Computed values

formula, symmetry, case, functional, remark, surface energy [J/m²]
Pd4Ge (100) surface, "Cmmm, No. 65", t_film = 6.0 Å, DFT (PBEsol), -, 1.5
Ga4AlP5 (11-20) surface, "R3m, No. 160", t_film = 5.8 Å, PET-OMat-S (machine-learned potential), -, 0.8
AuAg5Zn6 (100) surface, "C2/m, No. 12", t_film = 6.8 Å, DFT (PBEsol), -, 1.0
Ca2BiSb (11-20) surface, "R3m, No. 160", t_film = 9.8 Å, r2SCAN meta-GGA, -, 0.7
Pd2AgSn8 (100) surface, "C2/m, No. 12", t_film = 8.2 Å, TM, doubtful: it includes the strain energy of another functional's geometry, 0.8
VPd (110) surface, "Pnma, No. 62", t_film = 5.9 Å, DFT (PBEsol), -, 2.3
V4Pt (10-11) surface, "R-3m, No. 166", t_film = 10.5 Å, r2SCAN meta-GGA, -, 3.0
Ba6PdAg5 (100) surface, "Cmmm, No. 65", t_film = 8.4 Å, HSE06 hybrid DFT, doubtful: it includes the strain energy of another functional's geometry, 0.4
MgLa2PtO6, P21/c, "(010) surface, 8.5 Å film", MACE-MPA-0 (machine-learned potential), -, 1.2
Y6GeTe3Se2, C2/m, "(010) surface, 12.4 Å film", WC, doubtful: it includes the strain energy of another functional's geometry, 0.9
Rb2Cu2HfTe4, C2/m, "(110) surface, 11.9 Å film", HSEsol, doubtful: it includes the strain energy of another functional's geometry, 0.3
SrPdSb, I41md, "(100) surface, 6.7 Å film", DFT (PBEsol), -, 1.0
Ta3VW2 (110) surface, "P4/mmm, No. 123", t_film = 6.8 Å, DFT (PBEsol), -, 3.0
β-PbO2, P42/mnm, "(110) surface, 3.5 Å film", optB88-vdW, -, 1.0
FeCo4Ge (110) surface, "C2/m, No. 12", t_film = 12.6 Å, HSE06 hybrid DFT, doubtful: it includes the strain energy of another functional's geometry, 1.7
Hf2Sb (001) surface, "I4/mmm, No. 139", t_film = 18.9 Å, DFT-LDA, doubtful: it includes the strain energy of another functional's geometry, 2.6